DFT results

[HSE06 on r²SCAN geometries] amorphous form of InGaZnO4, O vacancy holding two H (charge +1; as two H on metals; the missing O was bonded to 3 In and 1 Zn; nearest metals Zn at 1.7 Å, In at 2.3 Å, In at 2.3 Å, In at 2.5 Å and Zn at 3.0 Å) (remark: not checked against measurements; a learned potential made the glass; the structure isn't a minimum in HSE06; this form is never the stable one in HSE06): second-moment width √M2 of the full In, Ga and H ESR hyperfine envelope = 21.6 mT, standard deviation of the full EPR spectrum due to In, Ga and H hyperfine splittings excluding the largest-contributing nucleus = 16.1 mT, spin participation number divided by the number of atoms in the cell (N ≈ 170) = 0.044